Computed values

Q: What does r2SCAN+rVV10 give for the reaction BuNH2 → C4H10N* + H* (by N-H scission, opening one of the surface's Si-O bonds; BuNH2 = butylamine) on OH-terminated amorphous SiO₂ (4.1 OH nm⁻²) (1.45 nm² supercell) (remark: this method missed its lab check on barriers; one patch of a glass that a learned potential made; the slab has a lower form)?
A: The activation barrier relative to the adsorbed state is 1.56 eV and the apparent activation energy relative to the separated reactants is 0.25 eV.